Computed values

Calculations on Ag₂Cu₇ in Immm with PET-OMat-S (machine-learned potential) yield an atomic volume of 13 Å³/atom.